Calculated properties

At the r²SCAN level, AgCuSn (space group F-43m) shows a DOS within ~0.2 eV of E_F of 0.347 states/eV per atom and an average v_F of 12.04 10⁵ m/s.
According to HSEsol, Zr3CoSi2 (space group Pnma, orthorhombic) has a DOS within ~0.4 eV of E_F of 0.473 states/eV per atom.
According to vdW-DF3-opt1, a Na substitutional on As (Na_As) in Ag3AsO4 (space group P-43n, cubic) (substitution level 1/4) has a DOS within ~0.4 eV of E_F of 0.447 states/eV per atom.
According to HSE06, a (100)-oriented surface of Zn2NBr (space group Pna2_1, orthorhombic) (12.4 Å thick film) has an electron affinity (EA) of 3.6 eV.
According to r2SCAN+SOC, Pt2NiAl3 (space group R3m, rhombohedral) has a DOS within ~0.4 eV of E_F of 0.473 states/eV per atom.
According to PBEsol, a Hf substitutional on Zr (Hf_Zr) in ZrAl3 (space group C2/m, monoclinic) (substitution level 1/8) has a ΔE_sub of 0.4 eV.
According to HSE06, a film with its surfaces parallel to the (10-10) planes of FeCo4Pt (t ≈ 10 Å, outermost Co atoms replaced with Ni) has a magnetization M of 1.6 μB/atom.
According to PET-OMat-S (machine-learned potential), BaLaAu2Sn2 (space group P-3m1, trigonal) has a ΔE_f of -0.8 eV per atom.
At the PBEsol level, the (100) surface of TaCoNi2 (space group I-4m2) (9.1 Å film) shows a computed E_gap of 0.0 eV.
According to r²SCAN, the (11-20) surface of Sn2AsTe (space group R3m) (8.2 Å film) has a DOS within ~0.2 eV of E_F of 0.167 states/eV per atom.
At the r²SCAN level, Rb2In2SeS3 (space group Pm) shows a ΔE_f of -1.1 eV per atom.
At the r²SCAN level, a (11-20)-oriented surface of Na2ThF6 (space group P-31m, trigonal) (5.6 Å thick film) shows an ionization potential (IP) of 8.4 eV.
At the r²SCAN level, MoRh2Cu (space group I4/mmm, tetragonal) shows an a-axis length of 3.866 Å, a c-axis length of 7.282 Å, a ρ of 11.15 g/cc, a mean nearest-neighbour distance of 2.655 Å and a mean nearest-neighbour (NN) distance of rhodium for a coordination number of 12 of 2.681 Å.
At the r²SCAN level, Cu6BiSbSe8 (space group Amm2) shows an average volume per atom of 23 Å³/atom.
According to PBEsol, ordered Tl2S0.5Se0.5 (space group P-1, triclinic) has a Debye temperature from elastic wave velocities of 113.3 K.
At the PBEsol level, a (110)-oriented surface of TaCu5 (space group P4/mmm, tetragonal) (7.7 Å thick film) shows a surface energy γ of 2.1 J/m2.
At the HSE06+D3 level, W2MoS4Te2 (space group Cm) shows an average volume per atom of 20 Å³/atom.
At the OFR2 level, As substituting for P in CaRh2P2 (space group I4/mmm) (25% As) shows a DOS within ~0.4 eV of E_F of 0.570 states/eV per atom.
According to vdW-DF-C09, a Zn substitutional on Al (Zn_Al) (10-fold site) in δ-FeAl3Si2 (space group Pbcn, orthorhombic) (substitution level 1/12) has a DOS within ~0.4 eV of E_F of 0.273 states/eV per atom.
According to r²SCAN, a Co substitutional on Ru (Co_Ru) in CaRu2Ga3 (space group Cmcm, orthorhombic) (substitution level 1/8) has a DOS within ~0.4 eV of E_F of 0.557 states/eV per atom.
At the HSE06 level, the (100) surface of KH2MnPO5 (space group Pmn21) (11.3 Å film) (remark: not the ground state) shows an ionization potential (IP) of 5.8 eV.
According to r²SCAN, a neutral As vacancy (next to 3 Al and 1 Ga) in Ga3Al2P2As3 (space group Cm) (30-atom cell) has a total spin moment per cell of 1 μB and a largest local magnetic moment (spin contribution) of 0.133 μB.
According to PBEsol, a neutral Sr-on-Ba antisite defect (Sr_Ba) in BaSrSi (space group Pnma, orthorhombic) (24-atom supercell, referenced to the pure elements) has a defect formation energy of 0.0 eV.
At the PBEsol level, a Ga substitutional on In (Ga_In) in Sc3Ru2In3 (space group P-62m, hexagonal) (substitution level 1/9) shows a DOS within ~0.4 eV of E_F of 0.692 states/eV per atom.
At the SG4 level, a (010)-oriented surface of Sc6Cu5Zn (space group Cmmm, orthorhombic) (13.7 Å thick film) shows a DOS within ~0.2 eV of E_F of 0.844 states/eV per atom.
At the PBEsol level, MoPt2Cu (space group P4/mmm) shows a Debye temperature from elastic wave velocities of 376.2 K.
According to HISS+SOC, a 2D slab of HfTeHI (space group R3m, rhombohedral) (3L) has a computed E_gap of 0.0 eV.
At the r²SCAN level, In3BiTe4 (space group I4/mmm, tetragonal) shows an a-axis length of 6.346 Å and a c-axis length of 12.55 Å.
According to r²SCAN, Cu2MoWO7 (space group P-1, triclinic) has an average volume per atom of 12 Å³/atom.
At the PET-OMat-S (machine-learned potential) level, Pt4Cu5 (space group I4/mmm, tetragonal) shows an elastic modulus C44 of 85.74 GPa, a polycrystalline Poisson's ratio ν (Hill average) of 0.354, a longitudinal sound velocity v_l (polycrystalline) of 4.224 km/s, a polycrystalline transverse sound velocity of 2.010 km/s and a Debye temperature from elastic wave velocities of 282.0 K.
According to r2SCAN+D3(BJ), a neutral missing Pt atom (V_Pt) (site 1 of 2) in TiPt4Se10 (space group P-3m1, trigonal) (45-atom supercell, referenced to the pure elements) has a defect formation energy of 3.5 eV.
According to HSE12s, a neutral missing Ni atom (V_Ni) in HfNiP (space group Pnma, orthorhombic) (24-site supercell) has a DOS within ~0.4 eV of E_F of 0.340 states/eV per atom.